Relaxed structures from a DFT study of interstitial Be at the As core of the 90° Shockley partial in BAs (F-43m)

They can include metastable forms and reference structures, such as a clean host or a free molecule. Learned potentials proposed many of the starting structures, and made any amorphous part.

The defect in the dipole's cell (As288B288Be, charge +2), relaxed in r2SCAN:
577
Lattice="16.5858 -16.6472 0.0114 18.557 16.6472 -0.0169 0 0 13.5337" pbc="T T T"
As 17.338 -14.204 0.03
B 19.252 -13.497 0.028
As 13.293 -11.44 0.019
As 19.154 -11.425 0.019
B 15.244 -10.737 0.022
B 21.071 -10.709 0.011
As 9.282 -8.686 0.018
As 15.203 -8.654 0.015
As 21.034 -8.657 0.007
B 17.16 -7.967 0.013
As 17.173 -5.888 0.011
B 24.905 -5.299 0.012
B 7.262 -5.175 0.011
B 13.26 -5.177 0.008
B 19.134 -5.205 0.006
As 24.927 -3.272 0.01
As 30.637 -3.199 0.011
As 7.196 -3.08 0.006
As 13.338 -3.087 0.009
As 19.21 -3.129 0.005
B 3.226 -2.431 0.028
B 15.348 -2.416 0.008
As 26.666 -0.596 0.034
As 32.362 -0.368 0.001
As 15.564 -0.337 0.021
B 30.41 0.306 -0.001
B 1.006 0.355 0.04
B 17.544 0.353 0.002
As 17.786 2.427 0.007
As 30.018 2.376 0.01
As 6.495 2.486 0.009
As 12.066 2.554 0.021
B 19.774 3.119 0.002
B 31.957 3.13 0.016
B 14 3.18 0.006
As 25.842 5.126 0.002
As 14.079 5.233 0.006
As 19.888 5.195 0.005
B 27.841 5.832 0.004
B 16.021 5.907 0.003
B 21.871 5.874 0.006
As 16.055 7.97 0.005
As 21.907 7.961 0.006
B 12.191 8.646 0.007
B 23.877 8.649 0.009
B 17.997 8.662 0.003
As 12.179 10.69 0.019
As 17.98 10.736 0.004
As 23.864 10.749 0.005
B 14.102 11.391 0.001
B 19.921 11.432 0.005
As 19.845 13.51 0.007
B 15.947 14.186 0.003
B 26.844 -2.613 0.057
As 3.002 -0.338 0.069
B 6.749 0.392 0.081
B 11.605 0.569 0.293
B 9.951 0.563 0.993
As 9.327 2.54 1.528
As 10.305 -3.008 1.592
B 7.368 5.966 1.643
As 14.426 -14.212 1.72
B 16.351 -13.499 1.72
As 16.243 -11.425 1.713
As 22.042 -11.397 1.694
B 12.27 -10.784 1.712
B 18.178 -10.731 1.709
As 12.238 -8.671 1.702
As 18.135 -8.658 1.704
As 23.932 -8.649 1.676
B 8.292 -7.971 1.71
B 14.213 -7.97 1.708
B 20.076 -7.967 1.7
B 25.878 -8.001 1.692
As 25.873 -5.971 1.697
As 14.227 -5.874 1.707
As 20.084 -5.902 1.698
As 8.293 -5.843 1.699
B 27.801 -5.286 1.73
B 16.207 -5.195 1.704
B 22.031 -5.231 1.691
B 10.28 -5.129 1.652
As 22.083 -3.166 1.691
As 27.793 -3.241 1.746
As 4.25 -3.105 1.722
As 16.286 -3.112 1.708
B 24.035 -2.525 1.697
B 29.704 -2.548 1.721
B 6.208 -2.369 1.731
B 12.382 -2.356 1.683
B 18.272 -2.427 1.699
As 29.65 -0.499 1.73
As 18.452 -0.35 1.697
As 24.085 -0.441 1.678
B 20.439 0.342 1.675
B 33.265 0.349 1.705
B 14.688 0.365 1.725
As 14.898 2.444 1.701
As 20.726 2.411 1.691
As 26.714 2.35 1.733
As 3.647 2.454 1.713
B 28.956 2.984 1.71
B 16.858 3.128 1.699
B 22.766 3.076 1.689
B 5.527 3.193 1.69
B 11.181 3.303 1.682
As 28.838 5.119 1.701
As 16.965 5.203 1.696
As 22.852 5.165 1.695
As 11.205 5.31 1.69
B 24.856 5.823 1.709
B 13.143 5.938 1.693
B 18.927 5.892 1.696
As 24.879 7.948 1.7
As 13.159 7.979 1.698
As 18.968 7.97 1.696
B 15.092 8.661 1.695
B 20.927 8.662 1.696
As 15.075 10.719 1.697
As 20.914 10.747 1.698
B 17 11.423 1.696
B 22.87 11.453 1.698
As 16.928 13.493 1.696
B 18.844 14.201 1.697
As 18.642 16.295 1.703
As 12.726 -0.281 1.767
B 25.98 0.263 1.787
Be 27.749 0.256 1.817
B 3.975 0.374 1.774
As 6.039 -0.269 1.869
As 9.848 -0.237 3.026
B 8.356 3.275 3.25
B 9.403 -2.303 3.292
As 8.332 5.299 3.314
As 17.343 -14.202 3.414
B 19.255 -13.491 3.413
As 13.299 -11.44 3.405
As 19.156 -11.423 3.402
B 15.248 -10.737 3.403
B 21.077 -10.721 3.392
As 9.28 -8.688 3.399
As 15.206 -8.655 3.398
As 21.038 -8.663 3.389
B 11.25 -7.959 3.389
B 17.162 -7.968 3.395
B 22.97 -7.982 3.374
As 17.175 -5.891 3.394
As 22.968 -5.941 3.381
As 11.256 -5.837 3.37
B 24.911 -5.313 3.383
B 13.249 -5.162 3.398
B 19.134 -5.205 3.39
B 7.312 -5.116 3.399
As 24.922 -3.292 3.384
As 30.655 -3.204 3.413
As 13.306 -3.064 3.407
As 19.209 -3.133 3.389
As 7.302 -2.977 3.395
B 21.17 -2.451 3.384
B 3.21 -2.434 3.406
B 15.332 -2.408 3.404
As 21.306 -0.375 3.378
As 32.402 -0.366 3.421
As 2.986 -0.34 3.422
As 15.541 -0.331 3.442
B 23.254 0.298 3.372
B 30.461 0.313 3.407
B 1.015 0.358 3.406
B 11.787 0.395 3.442
B 17.542 0.354 3.412
As 17.789 2.428 3.392
As 23.693 2.354 3.41
As 30.03 2.376 3.405
As 12.028 2.484 3.371
As 6.473 2.554 3.397
B 13.975 3.144 3.389
B 19.78 3.118 3.385
B 31.967 3.132 3.392
As 25.842 5.116 3.424
As 14.065 5.213 3.385
As 19.891 5.198 3.386
B 27.842 5.827 3.399
B 16.014 5.893 3.386
B 21.877 5.879 3.385
B 10.254 5.969 3.373
As 10.253 7.996 3.382
As 16.05 7.961 3.386
As 21.915 7.971 3.386
B 12.195 8.65 3.39
B 17.993 8.656 3.387
B 23.892 8.668 3.388
As 12.187 10.689 3.4
As 17.977 10.73 3.387
As 23.891 10.781 3.385
B 14.111 11.388 3.396
B 19.916 11.427 3.388
As 19.838 13.505 3.388
B 15.963 14.185 3.395
B 26.829 -2.597 3.462
B 25.805 2.983 3.475
As 26.566 -0.599 3.729
B 6.926 0.559 3.693
B 8.571 0.552 4.402
As 24.193 -0.55 4.943
As 9.195 2.521 4.928
As 10.292 -3.007 5.041
B 7.375 5.956 5.03
As 14.424 -14.214 5.11
B 16.35 -13.501 5.108
As 16.242 -11.426 5.098
As 22.04 -11.388 5.092
B 12.288 -10.75 5.093
B 18.177 -10.732 5.094
As 12.254 -8.654 5.082
As 18.134 -8.66 5.088
As 23.937 -8.65 5.062
B 8.29 -7.974 5.091
B 14.221 -7.96 5.088
B 20.075 -7.971 5.082
B 25.875 -7.984 5.081
As 25.873 -5.952 5.086
As 14.235 -5.871 5.084
As 20.083 -5.909 5.081
As 8.292 -5.849 5.087
B 27.811 -5.299 5.106
B 16.213 -5.194 5.085
B 22.029 -5.239 5.072
B 10.274 -5.13 5.067
As 27.804 -3.265 5.129
As 22.076 -3.189 5.071
As 4.231 -3.122 5.091
As 16.297 -3.115 5.086
B 24.023 -2.564 5.066
B 29.676 -2.504 5.087
B 6.168 -2.371 5.086
B 12.335 -2.35 5.119
B 18.282 -2.426 5.083
As 29.543 -0.407 5.065
As 18.472 -0.35 5.093
B 20.446 0.348 5.078
B 3.856 0.371 5.131
B 14.568 0.372 5.146
B 33.308 0.352 5.101
As 27.001 2.337 5.143
As 14.882 2.444 5.09
As 20.719 2.419 5.081
As 3.643 2.461 5.096
B 16.853 3.124 5.082
B 22.739 3.097 5.082
B 28.974 3.083 5.097
B 5.531 3.213 5.093
B 11.131 3.177 5.057
As 11.179 5.238 5.06
As 16.963 5.201 5.08
As 22.845 5.18 5.081
As 28.887 5.17 5.085
B 24.845 5.85 5.093
B 13.123 5.905 5.075
B 18.927 5.889 5.078
As 13.148 7.958 5.079
As 18.967 7.967 5.079
As 24.874 7.96 5.082
B 15.089 8.641 5.078
B 20.926 8.655 5.079
As 15.079 10.698 5.079
As 20.911 10.739 5.079
B 17.003 11.415 5.082
B 22.864 11.44 5.077
As 16.939 13.488 5.083
B 18.856 14.199 5.086
As 18.683 16.297 5.098
As 5.806 -0.288 5.176
As 12.493 -0.258 5.241
B 27.572 0.303 5.265
As 8.677 -0.267 6.406
B 9.143 -2.333 6.667
As 21.403 -0.377 6.73
B 23.447 0.309 6.704
B 30.432 0.299 6.747
As 23.744 2.373 6.741
B 8.352 3.255 6.66
As 8.323 5.284 6.716
B 10.252 5.947 6.748
As 17.345 -14.202 6.804
B 19.256 -13.493 6.799
As 13.292 -11.441 6.789
As 19.159 -11.42 6.787
B 15.244 -10.737 6.789
B 21.076 -10.702 6.779
As 9.284 -8.682 6.784
As 15.204 -8.653 6.782
As 21.042 -8.647 6.775
B 11.256 -7.966 6.77
B 17.161 -7.966 6.78
B 22.979 -7.962 6.757
As 11.27 -5.856 6.752
As 17.176 -5.887 6.779
As 22.986 -5.914 6.765
B 24.932 -5.258 6.777
B 7.262 -5.175 6.778
B 13.26 -5.176 6.776
B 19.139 -5.202 6.774
As 24.964 -3.206 6.784
As 30.649 -3.22 6.766
As 7.196 -3.08 6.773
As 13.338 -3.086 6.776
As 19.218 -3.128 6.773
B 26.908 -2.582 6.841
B 3.228 -2.431 6.8
B 15.349 -2.414 6.776
B 21.189 -2.447 6.763
As 32.382 -0.373 6.771
As 3.012 -0.338 6.848
As 15.565 -0.337 6.79
B 1.025 0.357 6.826
B 6.749 0.392 6.849
B 17.547 0.354 6.774
As 17.788 2.428 6.775
As 30.009 2.372 6.792
As 6.495 2.486 6.776
As 12.066 2.554 6.788
B 25.823 3.013 6.78
B 19.776 3.12 6.773
B 31.952 3.127 6.786
B 13.999 3.181 6.773
As 25.85 5.13 6.771
As 14.078 5.234 6.771
As 19.888 5.196 6.773
B 27.843 5.841 6.77
B 16.021 5.907 6.771
B 21.871 5.874 6.774
As 10.252 7.98 6.754
As 16.055 7.969 6.773
As 21.908 7.961 6.773
B 12.193 8.639 6.772
B 17.998 8.661 6.772
B 23.878 8.651 6.775
As 12.184 10.679 6.783
As 17.982 10.733 6.774
As 23.864 10.749 6.771
B 14.109 11.376 6.763
B 19.922 11.43 6.774
As 19.848 13.508 6.779
B 15.954 14.179 6.769
As 27.217 -0.586 7.106
B 11.604 0.569 7.06
B 9.95 0.563 7.76
As 29.493 -0.552 8.336
As 9.327 2.54 8.295
As 23.932 -8.648 8.442
B 10.281 -5.128 8.418
As 10.305 -3.007 8.358
B 12.382 -2.355 8.45
As 24.224 -0.406 8.437
B 20.473 0.343 8.441
B 11.18 3.302 8.449
B 7.368 5.967 8.409
As 14.417 -14.214 8.489
B 16.346 -13.5 8.489
As 16.241 -11.426 8.48
As 22.043 -11.396 8.461
B 12.259 -10.783 8.477
B 18.177 -10.73 8.476
As 12.237 -8.671 8.468
As 18.137 -8.656 8.471
B 8.292 -7.968 8.476
B 14.211 -7.969 8.474
B 20.079 -7.962 8.466
B 25.875 -8.002 8.456
As 25.872 -5.972 8.463
As 14.227 -5.873 8.473
As 20.092 -5.896 8.465
As 8.293 -5.842 8.465
B 27.805 -5.323 8.502
B 16.208 -5.194 8.471
B 22.041 -5.217 8.458
As 27.802 -3.298 8.533
As 4.252 -3.106 8.491
As 16.29 -3.111 8.474
As 22.108 -3.15 8.459
B 29.703 -2.579 8.464
B 24.06 -2.489 8.468
B 6.209 -2.369 8.5
B 18.278 -2.426 8.466
As 18.471 -0.351 8.46
As 12.725 -0.28 8.533
B 33.246 0.346 8.475
B 3.982 0.375 8.547
B 14.686 0.366 8.492
As 26.738 2.316 8.513
As 14.897 2.446 8.467
As 20.738 2.412 8.455
As 3.65 2.454 8.483
B 28.878 2.98 8.471
B 16.857 3.129 8.466
B 22.776 3.076 8.457
B 5.529 3.194 8.459
As 28.832 5.118 8.463
As 16.964 5.203 8.464
As 22.857 5.167 8.461
As 11.205 5.309 8.456
B 24.859 5.833 8.474
B 13.143 5.936 8.46
B 18.926 5.893 8.463
As 13.159 7.976 8.465
As 18.968 7.97 8.464
As 24.879 7.952 8.465
B 15.091 8.659 8.464
B 20.927 8.661 8.464
As 15.073 10.717 8.466
As 20.915 10.745 8.466
B 16.998 11.419 8.464
B 22.871 11.452 8.466
As 16.923 13.489 8.464
B 18.839 14.199 8.468
As 18.633 16.292 8.479
As 6.043 -0.269 8.64
B 26.194 0.288 8.616
As 9.847 -0.237 9.793
B 8.356 3.274 10.017
B 22.969 -7.98 10.14
As 22.969 -5.938 10.148
As 11.257 -5.836 10.137
B 24.911 -5.311 10.148
B 21.18 -2.445 10.148
B 9.403 -2.302 10.059
As 21.35 -0.37 10.142
As 32.287 -0.382 10.132
B 23.314 0.295 10.125
B 30.247 0.304 10.126
As 29.973 2.38 10.149
As 12.028 2.484 10.138
B 19.781 3.118 10.148
As 8.332 5.298 10.081
B 10.254 5.967 10.139
As 10.251 7.993 10.148
As 17.34 -14.203 10.18
B 19.253 -13.492 10.179
As 13.285 -11.448 10.168
As 19.154 -11.424 10.168
B 15.239 -10.743 10.168
B 21.076 -10.721 10.159
As 9.281 -8.685 10.165
As 15.203 -8.659 10.164
As 21.037 -8.663 10.156
B 11.25 -7.956 10.155
B 17.16 -7.969 10.161
As 17.177 -5.891 10.159
B 13.25 -5.161 10.165
B 19.137 -5.203 10.155
B 7.312 -5.116 10.167
As 24.926 -3.288 10.152
As 30.634 -3.2 10.183
As 13.306 -3.063 10.173
As 19.217 -3.129 10.154
As 7.303 -2.978 10.163
B 26.833 -2.591 10.225
B 3.208 -2.435 10.174
B 15.333 -2.408 10.169
As 2.983 -0.342 10.191
As 15.544 -0.331 10.204
B 1.007 0.357 10.173
B 11.786 0.395 10.209
B 17.547 0.354 10.172
As 17.791 2.428 10.156
As 23.712 2.358 10.175
As 6.474 2.554 10.164
B 25.809 3.013 10.215
B 13.975 3.144 10.156
B 31.934 3.117 10.152
As 25.842 5.128 10.186
As 14.065 5.214 10.153
As 19.892 5.197 10.151
B 27.84 5.836 10.16
B 16.013 5.894 10.154
B 21.878 5.878 10.151
As 16.048 7.962 10.155
As 21.916 7.971 10.152
B 12.195 8.639 10.16
B 17.992 8.656 10.155
B 23.892 8.669 10.155
As 12.185 10.673 10.175
As 17.975 10.73 10.156
As 23.891 10.781 10.153
B 14.1 11.39 10.164
B 19.915 11.426 10.156
As 19.835 13.503 10.156
B 15.94 14.182 10.154
As 26.543 -0.579 10.435
B 6.929 0.559 10.461
B 8.572 0.553 11.169
As 24.226 -0.558 11.744
As 9.195 2.522 11.696
As 12.252 -8.654 11.847
As 23.933 -8.654 11.828
B 20.071 -7.974 11.848
B 25.872 -7.991 11.846
As 20.08 -5.91 11.847
B 22.023 -5.242 11.84
B 10.274 -5.13 11.834
As 22.073 -3.188 11.839
As 10.293 -3.007 11.808
B 24.017 -2.578 11.836
B 18.281 -2.426 11.845
B 20.443 0.348 11.829
B 33.233 0.348 11.834
As 20.718 2.418 11.843
B 16.854 3.123 11.846
B 22.736 3.095 11.84
B 11.131 3.177 11.825
As 11.178 5.239 11.828
As 16.963 5.201 11.846
As 22.844 5.179 11.846
As 28.882 5.174 11.849
B 13.123 5.904 11.844
B 18.927 5.888 11.844
B 7.373 5.953 11.796
As 13.147 7.957 11.85
As 18.967 7.966 11.845
B 15.085 8.646 11.847
B 20.926 8.655 11.846
As 15.072 10.706 11.849
As 20.91 10.739 11.845
B 16.996 11.42 11.847
B 22.863 11.44 11.844
As 16.925 13.494 11.847
B 18.844 14.2 11.848
As 18.642 16.293 11.841
As 14.404 -14.216 11.863
B 16.338 -13.506 11.868
As 16.235 -11.431 11.862
As 22.039 -11.39 11.859
B 12.284 -10.75 11.859
B 18.173 -10.736 11.86
As 18.131 -8.663 11.854
B 8.29 -7.974 11.858
B 14.219 -7.961 11.854
As 25.865 -5.961 11.852
As 14.234 -5.872 11.85
As 8.293 -5.85 11.854
B 27.801 -5.302 11.874
B 16.213 -5.194 11.85
As 27.781 -3.27 11.894
As 4.231 -3.123 11.857
As 16.297 -3.115 11.851
B 29.647 -2.499 11.867
B 6.168 -2.372 11.852
B 12.335 -2.35 11.886
As 29.454 -0.41 11.869
As 5.806 -0.288 11.942
As 18.473 -0.349 11.85
B 3.857 0.371 11.895
B 14.569 0.372 11.91
As 14.883 2.443 11.856
As 26.986 2.354 11.883
As 3.643 2.46 11.861
B 28.96 3.089 11.859
B 5.531 3.212 11.86
B 24.843 5.853 11.855
As 24.873 7.961 11.85
As 12.494 -0.259 12.007
B 27.515 0.322 11.964
As 8.678 -0.267 13.174
B 9.143 -2.333 13.434
B 8.352 3.255 13.427
B 11.255 -7.969 13.537
B 22.968 -7.978 13.523
As 11.27 -5.857 13.519
As 22.967 -5.938 13.531
B 21.175 -2.45 13.528
As 21.361 -0.374 13.499
B 23.364 0.298 13.46
As 23.714 2.359 13.505
B 25.802 3.001 13.513
As 8.323 5.284 13.483
B 10.252 5.948 13.516
As 10.251 7.981 13.522
